DFT-r2SCAN predicts that Pd5MnIn4 (P4/mmm) (remark: not the ground state) has an E_form of -0.56 eV/atom.
DFT-HSE06 gives Ni5Pd2Fe2 (C2/m) a calculated band gap E_g of 0.00 eV.
DFT-r2SCAN gives AlCu2Ca (R-3m) (in the unit cell of BaCu2Al) a B_0 of 28 GPa.
DFT-r2SCAN predicts that In2B2As3Sb (Fmm2) has a D(E) averaged from about 0.2 eV below to about 0.2 eV above E_F of 0.042 states/eV per atom.
DFT (LDA) gives RhCaN (P42/mmc) a calculated band gap E_g of 0.00 eV.
LAK gives a sheet of chromium(III) oxychloride (uniaxial strain of +1% in the sheet plane, transverse to the shortest primitive vector) an electron affinity (EA) of 4.92 eV.
DFT-r2SCAN gives Ag2SrGeS2Se2 (P1) (-2% isotropic strain within the (010) plane) (remark: doubtful: the result may have an error that comes from the set-up or the analysis) a d_max from S to its first coordination shell of 2.847 angstrom.
DFT-HSE06 predicts that Au2Ba (Cmmm) has a D(E) averaged from about 0.4 eV below to about 0.4 eV above E_F of 0.324 states/eV per atom, a polycrystalline shear modulus in the Voigt-Reuss-Hill approximation of 19.12 GPa, an E_Hill of 50.40 GPa, a Poisson's ratio (Voigt–Reuss–Hill average) of 0.318, a v_L (polycrystal) of 2.651 km s⁻¹ and a transverse sound velocity v_t of the polycrystalline aggregate of 1.369 km s⁻¹.